Calculated properties

Formula & Symmetry & Theory & Result \\
\hline
ZnCo$_8$Nb$_3$ & R3m, #160 & r²SCAN & (ρλ)_max (worst transport axis) 19.5 ×10⁻¹⁶ Ω m²; transport spin polarization 16 % \\
Fe6ErGe6 & #191 & r²SCAN & (ρλ)_max (worst transport axis) 26.9 ×10⁻¹⁶ Ω m² \\